Simulation summary

With ωB97X-D3(BJ), we obtain for the transition state of the gas-phase protolysis SiH2(CH3)(N(CH3)2) + H2 → SiH3N(CH3)2 + CH4 (on the singlet surface) an imaginary frequency magnitude of 1537 cm^-1, a Si–H distance for the extra bond between the two reactants of 1.64 angstrom, a Si–H Mayer BO (additional inter-reactant bond) of 0.28 and a Hirshfeld group charge Q of the atoms originating from the first reactant of 0.01 e.
With B3LYP-D4/C-PCM, we obtain for the 1st TS of In-As scission in InAs wet etching (etchant HBr, water solvent, cluster model In(OH)₂(H₂O)-AsH₂) (3 further explicit waters, etchant at 1 mol/L, its parts already together, a path on which the metal first binds the new group; at this point: In-Br forms) an imaginary frequency magnitude of 39 cm^-1.
With ωB97X-D3(BJ), we obtain for the transition state of the gas-phase oxidative addition Ru(chd)(CO)2 + H2S → RuH(chd)(SH)(CO)2 (singlet path; chd: 1,3-cyclohexadiene) an imaginary frequency magnitude of 672 cm^-1 and a Hirshfeld group charge Q of the atoms originating from the first reactant of 0.17 e.
With ωB97X-D3(BJ), we obtain for the transition state of the gas-phase reaction Ru(cyclo[CHCHCHCHN])(EtCp) + Si(OH)3(Si(OH)3) → Ru(cyclo[CHCHCHCHN])(Si(OH)3) + Si(OH)3(cyclo[C(CH2CH3)CHCHCHCH]) (singlet path, step 1 of 2; second reactant: a molecular model of an oxygen vacancy, which is an Si-Si bond; surface modeled: silica) an imaginary frequency magnitude of 188 cm^-1, a Ru–Si distance for the extra bond between the two reactants of 2.94 angstrom, a Ru–Si Mayer BO (additional inter-reactant bond) of 0.25 and a Hirshfeld group charge Q of the atoms originating from the first reactant of 0.21 e.
Calculations on the transition state of the gas-phase reaction MoO2(acac)2 + cyclo[NHSiH2NHSiH2] → MoO2(NHSiH2NHSiH2OC(CH3)(CHC(O)(CH3)))(acac) (singlet path; second reactant: a molecular model of a silazane ring of two Si; surface modeled: silicon nitride; acac: acetylacetonate) with ωB97X-V (remark: another of the model's groups binds in the highest saddle, which may lie too low) yield an imaginary frequency magnitude of 60 cm^-1, an O–H distance for the extra bond between the two reactants of 1.74 angstrom, an O–H Mayer BO (additional inter-reactant bond) of 0.14 and a Hirshfeld group charge Q of the atoms originating from the first reactant of 0.04 e.
With ωB97X-D3(BJ), we obtain for the TS of the protolysis W(CH₃O)₂Br₃(g) + CH₃OH(g) → W(CH₃O)₃Br₂(g) + HBr(g) (on the doublet potential energy surface) an imaginary frequency magnitude of 40 cm^-1, a Hirshfeld group charge Q of the atoms originating from the first reactant of 0.06 e and a net spin population on the first reactant fragment of 0.92.
With ωB97X-D3(BJ), we obtain for the transition state of the gas-phase protolysis NiCp(NO) + CH3OH → Ni(CH3O)(NO) + CpH (on the singlet surface) (remark: spin-contaminated) an imaginary frequency magnitude of 879 cm^-1, a Hirshfeld group charge Q of the atoms originating from the first reactant of 0.10 e and an absolute net spin population of the first-reactant fragment of 0.06.
With ωB97X-D3(BJ), we obtain for the transition state of the gas-phase ligand exchange BBr3 + Al(CH3)2Cl → BBr2Cl + Al(CH3)2Br (singlet path, step 2 of 2) an imaginary frequency magnitude of 108 cm^-1 and a Hirshfeld group charge Q of the atoms originating from the first reactant of -0.11 e.
Calculations on the TS of the protolysis AlCl₃(g) + HBr(g) → AlBrCl₂(g) + HCl(g) (on the singlet surface) with ωB97X-D3(BJ) yield an imaginary frequency magnitude of 630 cm^-1 and a Hirshfeld group charge Q of the atoms originating from the first reactant of -0.09 e.
With ωB97X-D3(BJ), we obtain for the transition state of the gas-phase protolysis Rh(C2H4)2Cp + HBr → Rh(C2H4)2Br + CpH (on the singlet surface) an imaginary frequency magnitude of 310 cm^-1 and a Hirshfeld group charge Q of the atoms originating from the first reactant of 0.52 e.
Calculations on the second transition state in the aqueous cleavage of the In-O bond of In(OH)2(H2O)-OIn(OH)2(H2O) (a cluster model of In2O3) by oxalic acid (3 further explicit waters, etchant at 1 mol/L, a path on which the metal first binds the new group; at this point: In-O forms) with B3LYP-D4/C-PCM yield an imaginary frequency magnitude of 87 cm^-1 and an In-O distance (forming bond) of 2.840 angstrom.
Calculations on the transition state for the gas-phase silylation reaction WBr₅ + SiHCl₃ → W(SiCl₃)Br₄ + HBr (on the doublet potential energy surface) with ωB97X-D3(BJ) yield an imaginary frequency magnitude of 694 cm^-1, a W–H distance for the extra bond between the two reactants of 1.91 angstrom, a W–H Mayer BO (additional inter-reactant bond) of 0.26, a Hirshfeld group charge Q of the atoms originating from the first reactant of 0.07 e and a net spin population on the first reactant fragment of 0.95.
With ωB97X-D3(BJ), we obtain for the TS of the protolysis IrF₆(g) + PH₃(g) → Ir(PH₂)F₅(g) + HF(g) (quartet path, step 2 of 2) an imaginary frequency magnitude of 146 cm^-1, a Hirshfeld group charge Q of the atoms originating from the first reactant of -0.24 e and a net spin population on the first reactant fragment of 2.13.
With ωB97X-D3(BJ), we obtain for the transition state of the gas-phase abstraction Co(tmeda)Cl2 + CH3 → Co(CH3N(CH2)CH2CH2N(CH3)CH3)Cl2 + CH4 (triplet path; tmeda: tetramethylethylenediamine) (remark: spin-contaminated) an imaginary frequency magnitude of 1850 cm^-1, a Hirshfeld group charge Q of the atoms originating from the first reactant of 0.00 e and a net spin population on the first reactant fragment of 2.49.
Calculations on the transition state for the gas-phase ligand-exchange reaction W(CH₃)₃Cl₃ + Al(CH₃)₃ → W(CH₃)₄Cl₂ + Al(CH₃)₂Cl (on the singlet surface) with ωB97X-D3(BJ) yield an imaginary frequency magnitude of 65 cm^-1 and a Hirshfeld group charge Q of the atoms originating from the first reactant of 0.28 e.
With ωB97X-D3(BJ), we obtain for the transition state of the gas-phase abstraction Mo(PhMe)2 + H → Mo(cyclo[C(CH2)CHCHCHCHCH])(PhMe) + H2 (on the doublet potential energy surface) an imaginary frequency magnitude of 1464 cm^-1, a Hirshfeld group charge Q of the atoms originating from the first reactant of 0.03 e and a net spin population on the first reactant fragment of 0.56.